DFT results

C2 I4 S2 (space group P2_1/c) by HSE06+D3(BJ) -> calculated energy gap 2.48 eV
Co1 Cu2 (space group P-62m) by HSE06 -> calculated energy gap 0.00 eV
La1 Li2 Na1 P2 (space group P-3m1) by HSE06 -> calculated energy gap 1.22 eV
Br4 Cs1 H2 Rb1 (space group I422) by PBEsol -> calculated energy gap 4.45 eV
Ag1 F8 Y2 (space group C2/m), on the lattice of La2AgF8 by optB88-vdW -> calculated energy gap 0.00 eV
As1 Au1 La1 (space group P6_3/mmc), on the lattice of LaPdAs by TM -> calculated energy gap 0.00 eV
Al3 In1 N4 (space group P3m1), +3% uniaxial strain along [0001] by HLE17 -> calculated energy gap 1.49 eV
Ge1 Mg3 P4 Rb2 (space group C222) by evGW@r2SCAN -> calculated energy gap 2.37 eV
Ti2TaAu (space group Ama2), on the lattice of Ti2VAu by HSE06 -> calculated energy gap 0.00 eV
Sc2Ni2Ge (space group Immm), +3% biaxial strain in the (010) plane by r2SCAN -> calculated energy gap 0.00 eV
zinc-blende MgSe (space group F-43m) by SOGGA11-X -> calculated energy gap 5.58 eV; vs experiment: band gap = 4.05 eV (zinc blende, 300 K)
Al2 As1 Ga1 P2 (space group I-4m2), +4.5% uniaxial strain along [110], other dimensions held by rSCAN -> calculated energy gap 1.77 eV
Pd2 Ti1 Zn1 (space group I4/mmm) by optPBE-vdW -> calculated energy gap 0.00 eV
Li5 Na1 Po2 Te1 (space group Imm2) by HSE06 -> calculated energy gap 2.80 eV
zinc(II) selenide (space group Cm) by DSH -> calculated energy gap 2.99 eV; vs experiment: ZnSe (F-43m): band gap = 2.82 eV
I6 K2 Rb1 Y1 (space group R3) by DD-RSH-CAM -> calculated energy gap 6.34 eV